Computed values

Task: estimate the r²SCAN result for a neutral missing Co atom (v<sub>Co</sub>) in tetragonal LaCoGeN (P4/nmm, no. 129) (32-atom cell, from the pure elements).
Answer: formation energy 1.4 eV

Q: What does rVV10 give for a neutral Se-on-Te antisite (site 2 of 3) in Ta2Pt2Se5Te3 (P3m1) (36-atom cell, from the pure elements)?
A: The formation energy is -0.6 eV.

Task: estimate the HSE result for a neutral Li vacancy in LiCuIn2S4 (I-4) (40-atom cell, from the pure elements) (remark: doubtful: it includes the strain energy of another functional's geometry).
Answer: formation energy 3.8 eV

Q: What does HSE give for a neutral missing O atom (v<sub>O</sub>) (site 3 of 4) in monoclinic Ba<sub>2</sub>YB<sub>2</sub>O<sub>6</sub>Cl (P2<sub>1</sub>/m, no. 11) (48-atom cell, from the pure elements) (remark: doubtful: it includes the strain energy of another functional's geometry)?
A: The formation energy is 6.5 eV.

Task: estimate the GGA-PBEsol result for a neutral Pd interstitial in Hf2ZrPd4Si4 (C2/m) (33-atom cell, from the pure elements).
Answer: formation energy 2.5 eV

Q: What does r²SCAN+D3(BJ) give for a neutral H interstitial defect (H<sub>i</sub>) in rhombohedral Y<sub>8</sub>Si<sub>3</sub>Te<sub>3</sub>Se (R-3m, no. 166) (30-atom cell, from the pure elements)?
A: The formation energy is -0.6 eV.

Task: estimate the MS2 result for a neutral Y self-interstitial (Y<sub>i</sub>) in cubic YGa<sub>3</sub> (Pm-3m, no. 221) (32-atom cell, Y-rich) (remark: doubtful: it includes the strain energy of another functional's geometry).
Answer: formation energy -0.7 eV

Q: What does r²SCAN give for a neutral As-on-P antisite defect (As<sub>P</sub>) (site 2 of 7) in rhombohedral In<sub>5</sub>Al<sub>3</sub>P<sub>7</sub>As (R3m, no. 160) (64-atom cell, from the pure elements)?
A: The formation energy is 0.2 eV.

Task: estimate the r²SCAN result for a neutral missing Ti atom (v<sub>Ti</sub>) (12-fold site) in rhombohedral Ti<sub>4</sub>Co<sub>7</sub>Ge<sub>3</sub>Si<sub>3</sub> (R3m, no. 160) (34-atom cell, from the pure elements).
Answer: formation energy 3.0 eV

Q: What does r²SCAN+D3(BJ) give for a neutral H interstitial defect (H<sub>i</sub>) in triclinic LaRhZn<sub>11</sub> (P-1, no. 2) (26-atom cell, from the pure elements)?
A: The formation energy is 0.2 eV.

Q: What does r²SCAN give for a neutral missing O atom (v<sub>O</sub>) (site 2 of 8) in monoclinic Mg<sub>3</sub>Ga<sub>2</sub>SnO<sub>8</sub> (Cm, no. 8) (28-atom cell, from the pure elements)?
A: The formation energy is 5.0 eV.

Q: What does DFT-LDA give for a neutral Te vacancy (site 5 of 7) in Zn8STe7 (R3m) (48-atom cell, from the pure elements) (remark: doubtful: it includes the strain energy of another functional's geometry)?
A: The formation energy is 3.9 eV.